DFT results

PBEsol run on YTlTe2 (space group R-3m) (remark: doubtful) finished: static dielectric constant ε0 = 21.9
PBEsol run on LiCsSeO₄ (space group F-43m) finished: volume = 19.4 Å³ per atom
r2SCAN run on Sr2CuIn3 (space group Cm), on the lattice of Sr2AuIn3 finished: total EPC strength λ = 0.570, electronic mean free path at T = 300 K = 4.788 nm
PET-MAD-S 1.6 (machine-learned potential) run on Mo2Ge (space group P4/nmm), on the lattice of Ti2Ge (remark: without LO-TO splitting) finished: top zone-centre optical mode = 237 cm-1
HSE06 run on Ta4ZrNbC2N4 (space group Cm) finished: volume = 11.8 Å³ per atom
PET-MAD-S 1.6+D3(BJ) (machine-learned potential) run on HgMg3S4 (space group R3m) finished: volume = 23.2 Å³ per atom
AM05 run on TiRu4Zn2Ge (space group P4/mmm) finished: DOS within ~0.2 eV of EF = 0.919 states/eV per atom
MS0 run on BaHfAs2O8 (space group P-3) (remark: doubtful) finished: directional harmonic mean hole mass ⟨1/mh*⟩⁻¹ = 2.107 mₑ
PBEsol run on SiGe (space group R-3m), +3% biaxial strain in the (11-20) plane, other dimensions held finished: energy relative to the unstrained structure = 22.67 meV atom⁻¹, half-trace of the in-plane stress tensor (compression negative) = 5.309 GPa
SevenNet-l3i5 (machine-learned potential) run on Ba2SiS4 (space group P21/m) finished: elastic-constant Debye temperature TD = 190.7 K
r2SCAN run on KSrBiI6 (space group P312) (remark: doubtful) finished: directional harmonic mean hole mass ⟨1/mh*⟩⁻¹ = 2.278 mₑ
r²SCAN+rVV10 run on Ta₂Ca₃O₈ (space group R-3m) finished: volume = 14.3 Å³ per atom
PET-OMat-S (machine-learned potential) run on Hg₃PbTeSe₃ (space group Cm) (remark: without LO-TO splitting) finished: top zone-centre optical mode = 150 cm-1
HSE06+D3 run on O (space group P42/mnm), at 3 GPa finished: maximum local spin moment = 0.830 Bohr magnetons
PBEsol run on ZnFeTi₄ (space group P4/mmm) finished: DOS within ~0.4 eV of EF = 0.831 states/eV per atom
r2SCAN run on Cs2CdCl3I (space group I4mm) finished: D_calc = 3.896 g cm⁻³, average nearest-neighbor distance ⟨dNN⟩ = 2.949 Å, cell parameter a = 5.399 Å, unit cell dimension c = 17.88 Å, average nearest-neighbor distance at the 5-coordinate Cd site = 2.671 Å
r2SCAN run on Zn₅MgS₂Se₄ (space group Cm), -1.5% uniaxial strain along [001] finished: first-shell Se bond distance (max.) = 2.556 Å, avg. transverse strain εT = 0.389 %
AM05 run on SrRh2As2 (space group I4/mmm), +1.2% uniaxial strain along [001] finished: calculated band gap = 0.00 eV
r2SCAN run on AlB₂ (space group P6/mmm) finished: ρ(300 K) = 3.9 micro-ohm cm
rMGGAC run on LaSeF (space group P6₃mc) finished: directional harmonic mean hole mass ⟨1/mh*⟩⁻¹ = 2.184 mₑ
MACE-MPA-0 (machine-learned potential) run on Cu₄Sb (space group I4/m) finished: enthalpy of formation = 0.06 eV atom⁻¹
LDA run on Al2SbBi (space group I-42d) finished: calculated band gap = 0.69 eV
r²SCAN+D3(BJ) run on BClBrI (space group P2₁/m) (remark: without LO-TO splitting) finished: top zone-centre optical mode = 879 cm-1
HSE06 run on CaP₃ (space group C2/m), on the lattice of BaP3 (remark: without LO-TO splitting) finished: top zone-centre optical mode = 437 cm-1
PBEsol run on Pd₃Co (space group P4/mmm) (remark: without LO-TO splitting) finished: top zone-centre optical mode = 253 cm-1
rVV10 run on BiSbAs2 (space group R3m), +1% uniaxial strain along [1-100] (remark: without LO-TO splitting) finished: top zone-centre optical mode = 199 cm-1
r²SCAN+rVV10 run on P₂S (space group P2₁/m) finished: calculated band gap = 0.53 eV
PBEsol run on ordered Ba₀.₅Sr₀.₅PtAs (space group P-3m1) finished: lowest zone-center optical phonon frequency (negative if imaginary) = 50.57 cm-1, 300 K lattice-scattering resistivity in the basal plane = 46.26 micro-ohm cm, c-axis resistivity due to electron-phonon scattering at 300 K = 533.2 micro-ohm cm, total EPC strength λ = 1.045, electronic mean free path at T = 300 K = 2.325 nm
PBEsol run on In3Al2N2P3 (space group R3m) finished: volume = 19.1 Å³ per atom
r²SCANh run on MgHgGe2As4 (space group I-4), -1.2% uniaxial strain along [001] finished: calculated band gap = 0.79 eV
LDA run on InBiSb₂S₆ (space group R3m) finished: enthalpy of formation = -0.42 eV atom⁻¹
PBEsol+DMFT run on In₂FeMn (space group Fm-3m) finished: calculated band gap = 0.00 eV